Computed values

Calculations on CaGd2Cu2Al7 (R-3m) with DFT (r2SCAN) yield an absolute value of eQV_zz/h at the gadolinium nucleus of 88.1 MHz, a highest Gd NQR frequency of 44.0 MHz, a main component Vzz of the EFG tensor at Cu of -0.86 ×10²¹ V/m², an asymmetry parameter of the electric field gradient at Cu of 0.00, an absolute value of eQV_zz/h at the copper nucleus of 4.60 MHz and a highest Cu NQR frequency of 2.30 MHz.

Calculations on CaPtIrO6 (P-31c, No. 163) with DFT (r2SCAN) yield an absolute value of eQV_zz/h at the oxygen nucleus of 5.18 MHz and a highest O NQR frequency of 1.40 MHz.

With r²SCAN+rVV10, we obtain for Ba2MgIn2As4 (C2/m, No. 12) an absolute value of eQV_zz/h at the magnesium nucleus of 13.9 MHz, a highest Mg NQR frequency of 4.18 MHz, a main component Vzz of the EFG tensor at In of 10.6 ×10²¹ V/m², an asymmetry parameter of the electric field gradient at In of 0.87, an absolute value of eQV_zz/h at the indium nucleus of 197 MHz and a highest In NQR frequency of 30.7 MHz.

Calculations on Sr2Pd3Ga2 (C2/m, No. 12) with DFT (r2SCAN) yield an absolute value of eQV_zz/h at the gallium nucleus of 25.7 MHz and a highest Ga NQR frequency of 12.9 MHz.